## zinc-blende GaAs (F-43m), Sn on As's site, charge 0, spin 1/2, about C1 symmetry
HSE06 results
remark: probably depends on the cell's size; sensitive to the k-mesh
total spin-up minus spin-down population of the As atoms: 0.51 electrons
total spin-up minus spin-down population of the Ga atoms: 0.28 electrons
total spin-up minus spin-down population of the Sn atoms: 0.21 electrons